{"compound": "RbTlBi2O4", "space_group": "C2", "method": "DFT-PBE", "cell parameter a [Å]": 7.916, "c-axis lattice parameter [Å]": 5.992, "theoretical density [g/cc]": 6.942, "mean nearest-neighbour (NN) spacing [Å]": 2.291, "mean separation ⟨d⟩ between rubidium and its 4 closest neighbors [Å]": 2.888}
{"compound": "ordered GaP0.5Sb0.5", "space_group": "R3m", "method": "DFT-PBE", "cell parameter a [Å]": 4.146, "c-axis lattice parameter [Å]": 20.39, "theoretical density [g/cc]": 4.795, "mean nearest-neighbour (NN) spacing [Å]": 2.465, "shortest interatomic distance d_min [Å]": 2.380}